Computed values

[harmonic transition-state theory on optB88-vdW//rev-vdW-DF2] the reaction Ir(Me-amd)* → Ir* + Me-amd* on Si-terminated IrSi(011) (axes b < a < c), Me-amd: N,N'-dimethylacetamidinate (remark: the same calculation in rev-vdW-DF2 missed its lab check on barriers): log10 kf(200 °C) in s⁻¹ = 3.9, log10 kf(300 °C) in s⁻¹ = 5.4, log10 kf(400 °C) in s⁻¹ = 6.4, log10 of the reverse rate constant in s⁻¹ at 300 °C, per site at unit coverages = 8.0
[harmonic transition-state theory on r2SCAN+rVV10//rev-vdW-DF2] Ru(CH2CHCH2)2 + O → Ru(CH2CHCH2)(CH2CCH2) + OH reaction with all species adsorbed on Ru(0001) (remark: the same calculation in rev-vdW-DF2 missed its lab check on barriers; the barrier may be far too high, as the path may not begin at the reactant's lowest pose): log10(kf/s⁻¹) at 200 °C, per site at unit coverages = -8.0, log10(kf/s⁻¹) at 300 °C, per site at unit coverages = -4.2, log10(kf/s⁻¹) at 400 °C, per site at unit coverages = -1.5, log10 of the reverse rate constant in s⁻¹ at 300 °C, per site at unit coverages = -1.6
[harmonic transition-state theory on r2SCAN+rVV10//rev-vdW-DF2] the reaction SiHCl* → SiH* + Cl* on Si-terminated hexagonal MoSi2(10-11) (remark: the same calculation in rev-vdW-DF2 missed its lab check on barriers; the saddle has no imaginary mode on a rigid slab; the surface itself rearranges): log10 kf(200 °C) in s⁻¹ = 10.7, log10 kf(300 °C) in s⁻¹ = 11.0, log10 kf(400 °C) in s⁻¹ = 11.2, log10 of the reverse rate constant in s⁻¹ at 300 °C, per site at unit coverages = 5.9
[harmonic transition-state theory on RPBE//rev-vdW-DF2] dissociation of adsorbed 1,3-cyclohexadiene into adsorbed cyclo[CH2CHCHCHCHCH] and adsorbed H on Rh(111), chd: 1,3-cyclohexadiene (remark: the saddle is mainly another motion than the bond's breaking): log10 kf(200 °C) in s⁻¹ = 10.0, log10 kf(300 °C) in s⁻¹ = 10.5, log10 kf(400 °C) in s⁻¹ = 10.9, log10 of the reverse rate constant in s⁻¹ at 300 °C, per site at unit coverages = 5.6, log10 of the reactive sticking coefficient at 300 °C = -1.7
[harmonic transition-state theory on optB88-vdW//rev-vdW-DF2] the reaction SiH2Cl2* → SiH2Cl* + Cl* on Si-terminated CoSi2(111) precovered with 6.3 CH2CHCH2 per nm², 1.12 nm² cell (remark: the same calculation in rev-vdW-DF2 missed its lab check on clean surfaces' barriers; the surface itself rearranges; the layer rearranges into a higher form than its reference, and a lower one may exist; the search may have missed a lower arrangement of the layer; only an estimate, as no saddle converged): log10 kf(200 °C) in s⁻¹ = -63.9, log10 kf(300 °C) in s⁻¹ = -50.9, log10 kf(400 °C) in s⁻¹ = -41.7, log10 of the reverse rate constant in s⁻¹ at 300 °C, per site at unit coverages = -43.7
[harmonic transition-state theory on rev-vdW-DF2] reaction NH* → H* + N* on Si-terminated TiSi(210) (axes b < c < a) (remark: this method missed its lab check on barriers): log10 kf(200 °C) in s⁻¹ = -1.2, log10 kf(300 °C) in s⁻¹ = 1.4, log10 kf(400 °C) in s⁻¹ = 3.2, log10 of the reverse rate constant in s⁻¹ at 300 °C, per site at unit coverages = 3.4
[harmonic transition-state theory on rev-vdW-DF2] SiH2N(CH3)2* dissociation into SiHN(CH3)2* + H* on ScSi(010) (Sc/Si termination, c < a < b setting) (remark: this method missed its lab check on barriers; the program warned about an electronic state): log10 kf(200 °C) in s⁻¹ = 10.2, log10 kf(300 °C) in s⁻¹ = 10.5, log10 kf(400 °C) in s⁻¹ = 10.7, log10 of the reverse rate constant in s⁻¹ at 300 °C, per site at unit coverages = 8.5
[harmonic transition-state theory on optB88-vdW//rev-vdW-DF2] Al(CH2CHCH2)(CH3)* → Al(CH2CHCH2)* + CH3* on Al/Co-terminated CoAl(110) (remark: the same calculation in rev-vdW-DF2 missed its lab check on barriers): log10 kf(200 °C) in s⁻¹ = 2.6, log10 kf(300 °C) in s⁻¹ = 4.1, log10 kf(400 °C) in s⁻¹ = 5.1, log10 of the reverse rate constant in s⁻¹ at 300 °C, per site at unit coverages = 7.1
[harmonic transition-state theory on rev-vdW-DF2] dissociation of adsorbed SiF2 into adsorbed SiF and F on Ir(111) (remark: this method missed its lab check on barriers): log10 kf(200 °C) in s⁻¹ = -0.9, log10 kf(300 °C) in s⁻¹ = 1.5, log10 kf(400 °C) in s⁻¹ = 3.1, log10 of the reverse rate constant in s⁻¹ at 300 °C, per site at unit coverages = 11.8, log10 of the reactive sticking coefficient at 300 °C = 0.0
[harmonic transition-state theory on optB88-vdW//rev-vdW-DF2] the reaction SiH3SiH* → SiH3* + SiH* on Ni/Si-terminated NiSi(111) (remark: the same calculation in rev-vdW-DF2 missed its lab check on barriers; the surface itself rearranges): log10 kf(200 °C) in s⁻¹ = 8.6, log10 kf(300 °C) in s⁻¹ = 9.3, log10 kf(400 °C) in s⁻¹ = 9.7, log10 of the reverse rate constant in s⁻¹ at 300 °C, per site at unit coverages = 1.2
[harmonic transition-state theory on r2SCAN+rVV10//rev-vdW-DF2] elementary step H2O* + I* → HI* + OH* on Al/Sc-terminated Al3Sc(111) (remark: the same calculation in rev-vdW-DF2 missed its lab check on barriers): log10(kf/s⁻¹) at 200 °C, per site at unit coverages = 1.5, log10(kf/s⁻¹) at 300 °C, per site at unit coverages = 3.1, log10(kf/s⁻¹) at 400 °C, per site at unit coverages = 4.2, log10 of the reverse rate constant in s⁻¹ at 300 °C, per site at unit coverages = 9.1
[harmonic transition-state theory on optB88-vdW//rev-vdW-DF2] SiI3(ads) → SiI2(ads) + I(ads) on Si-terminated C54-phase TiSi2(111) (remark: the same calculation in rev-vdW-DF2 missed its lab check on barriers): log10 kf(200 °C) in s⁻¹ = 11.6, log10 kf(300 °C) in s⁻¹ = 11.7, log10 kf(400 °C) in s⁻¹ = 11.8, log10 of the reverse rate constant in s⁻¹ at 300 °C, per site at unit coverages = 10.2